DFT results

| Crystal | System | Method | Remark | Average bond length d_avg of O coordinated to 3 metal atoms at the surface with lower E_vac [Å] | Average Bader charge of O bonded to 3 cations at the surface with the lower vacuum level [e] | Mean bond length of OH with 1 nearest-neighbour cation at the face of lower vacuum energy [Å] | Average Bader charge of OH bonded to 1 cation on the surface with the lower vacuum level [e] | Average cation–OH bond length for OH coordinated to 2 cations on the lower-vacuum-level face [Å] | Average partial charge (Bader) on OH attached to 2 cations on the face where the vacuum level is lower [e] |
|---|---|---|---|---|---|---|---|---|---|
| free-standing (011) slab of antipolar orthorhombic (Pbca) Hf0.5Zr0.5O2 with 8 cation layers | indexing cell: 10.0 × 5.2 × 5.1 Å, cation order: alternating Hf/Zr planes, H2O coverage: 3 per 73 Å² cell on each face | r2SCAN+rVV10 | not checked against measurements; sensitive to the arrangement of H | 2.12 | -1.32 | 1.99 | -0.67 | 2.16 | -0.69 |